DFT results

[DD-r2SCAN] zincblende boron arsenide, boron vacancy defect adjacent to a beryllium dopant on a boron site (Vac_B–Be_B), lowest-energy configuration for each charge state (remark: the spin is unsure; the pair may not be bound; not checked against measurements): lowest principal value of the elastic dipole (positive if it expands the crystal) (charge -2, Fermi level at the valence band top) = -15.5 eV, middle principal value of the elastic dipole (positive if it expands the crystal) (charge -2, Fermi level at the valence band top) = 10.5 eV, highest principal value of the elastic dipole (positive if it expands the crystal) (charge -2, Fermi level at the valence band top) = 11.1 eV
[HSE06] monoclinic HfO2 [P21/c], Sc on Hf's site next to W on Hf's site, in its lowest form at each charge (remark: not checked against measurements): lowest principal value of the elastic dipole (positive if it expands the crystal) (charge +1, Fermi level at the valence band top) = -10.7 eV, middle principal value of the elastic dipole (positive if it expands the crystal) (charge +1, Fermi level at the valence band top) = -7.2 eV, highest principal value of the elastic dipole (positive if it expands the crystal) (charge +1, Fermi level at the valence band top) = -4.3 eV
[HSE06] zinc-blende GaAs [F-43m], As on Ga's site next to Mg on Ga's site, in its lowest form at each charge: lowest principal value of the elastic dipole (positive if it expands the crystal) (charge -1, Fermi level at the valence band top) = 4.2 eV, middle principal value of the elastic dipole (positive if it expands the crystal) (charge -1, Fermi level at the valence band top) = 9.2 eV, highest principal value of the elastic dipole (positive if it expands the crystal) (charge -1, Fermi level at the valence band top) = 10.0 eV
[PBEsol] theta-aluminum oxide [C2/m], interstitial tantalum atom (Taᵢ), lowest-energy state along the hop path (remark: a rival form or path lies close; the supercell may bias an open shell's anisotropy; not checked against measurements): lowest principal value of the elastic dipole (positive if it expands the crystal) (charge +2, Fermi level at the valence band top) = 20.2 eV, middle principal value of the elastic dipole (positive if it expands the crystal) (charge +2, Fermi level at the valence band top) = 27.0 eV, highest principal value of the elastic dipole (positive if it expands the crystal) (charge +2, Fermi level at the valence band top) = 33.0 eV
[HSE06] HfZrO₄ (HZO) [Pc], yttrium dopant on a zirconium site adjacent to a lanthanum dopant on a hafnium site (Y_Zr–La_Hf), ordered alloy, ground-state structure in each charge state (remark: not checked against measurements): lowest principal value of the elastic dipole (positive if it expands the crystal) (charge 0) = 22.6 eV, middle principal value of the elastic dipole (positive if it expands the crystal) (charge 0) = 27.8 eV, highest principal value of the elastic dipole (positive if it expands the crystal) (charge 0) = 34.2 eV
[HSE06] C (carbon) [Fd3̄m], beryllium at a substitutional site adjacent to beryllium at a substitutional site (Be_C–Be_C), lowest-energy configuration for each charge state: lowest principal value of the elastic dipole (positive if it expands the crystal) (charge -2, Fermi level at the valence band top) = 5.4 eV, middle principal value of the elastic dipole (positive if it expands the crystal) (charge -2, Fermi level at the valence band top) = 30.6 eV, highest principal value of the elastic dipole (positive if it expands the crystal) (charge -2, Fermi level at the valence band top) = 30.6 eV
[DD-r2SCAN] monoclinic ZrO2 [P21/c], Ga on Zr's site next to a vacancy of O, in its lowest form at each charge (remark: the supercell may bias an open shell's anisotropy; not checked against measurements): lowest principal value of the elastic dipole (positive if it expands the crystal) (charge +2, Fermi level at the valence band top) = -10.7 eV, middle principal value of the elastic dipole (positive if it expands the crystal) (charge +2, Fermi level at the valence band top) = -3.8 eV, highest principal value of the elastic dipole (positive if it expands the crystal) (charge +2, Fermi level at the valence band top) = 2.9 eV
[r2SCAN] β-silicon nitride, titanium dopant on a silicon site adjacent to a silicon-on-nitrogen antisite (Ti_Si–Si_N), lowest-energy configuration for each charge state (remark: not checked against measurements): lowest principal value of the elastic dipole (positive if it expands the crystal) (charge +1, Fermi level at the valence band top) = 16.5 eV, middle principal value of the elastic dipole (positive if it expands the crystal) (charge +1, Fermi level at the valence band top) = 24.8 eV, highest principal value of the elastic dipole (positive if it expands the crystal) (charge +1, Fermi level at the valence band top) = 44.0 eV
[r2SCAN] zinc-blende ZnS [F-43m], Al on Zn's site next to a vacancy of S, in its lowest form at each charge (remark: the pair may not be bound; not checked against measurements): lowest principal value of the elastic dipole (positive if it expands the crystal) (charge +1, Fermi level at the valence band top) = -7.9 eV, middle principal value of the elastic dipole (positive if it expands the crystal) (charge +1, Fermi level at the valence band top) = -1.1 eV, highest principal value of the elastic dipole (positive if it expands the crystal) (charge +1, Fermi level at the valence band top) = -0.6 eV
[HSE06] rocksalt magnesia, oxygen vacancy defect adjacent to a scandium dopant on a magnesium site (Vac_O–Sc_Mg), lowest-energy configuration for each charge state (remark: not checked against measurements): lowest principal value of the elastic dipole (positive if it expands the crystal) (charge +1, Fermi level at the valence band top) = 6.2 eV, middle principal value of the elastic dipole (positive if it expands the crystal) (charge +1, Fermi level at the valence band top) = 6.2 eV, highest principal value of the elastic dipole (positive if it expands the crystal) (charge +1, Fermi level at the valence band top) = 7.0 eV
[r2SCAN] CuAu-I ordered InGaAs₂, tellurium dopant on an arsenic site adjacent to a carbon dopant on an arsenic site (Te_As–C_As), ordered alloy, ground-state structure in each charge state (remark: not checked against measurements): lowest principal value of the elastic dipole (positive if it expands the crystal) (charge 0) = -6.9 eV, middle principal value of the elastic dipole (positive if it expands the crystal) (charge 0) = -6.3 eV, highest principal value of the elastic dipole (positive if it expands the crystal) (charge 0) = -5.4 eV
[r2SCAN] rhombohedral LAO [R3̄c], interstitial hydrogen atom adjacent to a strontium dopant on a lanthanum site (Hᵢ–Sr_La), lowest-energy configuration for each charge state (remark: rough, as the host's stress is far from linear; depends on the cell's size; not checked against measurements): lowest principal value of the elastic dipole (positive if it expands the crystal) (charge 0) = -6.3 eV, middle principal value of the elastic dipole (positive if it expands the crystal) (charge 0) = 3.4 eV, highest principal value of the elastic dipole (positive if it expands the crystal) (charge 0) = 14.8 eV
[DD-r2SCAN] bixbyite In2O3 [Ia-3], Ga on In's site next to Mo on In's site, in its lowest form at each charge (remark: not checked against measurements): lowest principal value of the elastic dipole (positive if it expands the crystal) (charge +3, Fermi level at the valence band top) = -10.5 eV, middle principal value of the elastic dipole (positive if it expands the crystal) (charge +3, Fermi level at the valence band top) = -7.0 eV, highest principal value of the elastic dipole (positive if it expands the crystal) (charge +3, Fermi level at the valence band top) = -3.9 eV
[HSE06] cubic gallium(III) phosphide, phosphorus vacancy defect adjacent to a sulfur dopant on a phosphorus site (Vac_P–S_P), lowest-energy state along the hop path (remark: a rival form or path lies close; not checked against measurements): lowest principal value of the elastic dipole (positive if it expands the crystal) (charge -2, Fermi level at the valence band top) = -13.0 eV, middle principal value of the elastic dipole (positive if it expands the crystal) (charge -2, Fermi level at the valence band top) = 1.8 eV, highest principal value of the elastic dipole (positive if it expands the crystal) (charge -2, Fermi level at the valence band top) = 3.7 eV
[r2SCAN] monoclinic gallium(III) oxide, tin dopant on a gallium site adjacent to a beryllium dopant on a gallium site (Sn_Ga–Be_Ga), lowest-energy configuration for each charge state (remark: not checked against measurements): lowest principal value of the elastic dipole (positive if it expands the crystal) (charge 0) = -2.0 eV, middle principal value of the elastic dipole (positive if it expands the crystal) (charge 0) = -1.8 eV, highest principal value of the elastic dipole (positive if it expands the crystal) (charge 0) = -0.7 eV
[HSE06] α-gallium(III) nitride, interstitial molybdenum atom (Moᵢ), lowest-energy state along the hop path (remark: the supercell may bias an open shell's anisotropy; not checked against measurements): lowest principal value of the elastic dipole (positive if it expands the crystal) (charge +3, Fermi level at the valence band top) = 15.9 eV, middle principal value of the elastic dipole (positive if it expands the crystal) (charge +3, Fermi level at the valence band top) = 26.6 eV, highest principal value of the elastic dipole (positive if it expands the crystal) (charge +3, Fermi level at the valence band top) = 27.9 eV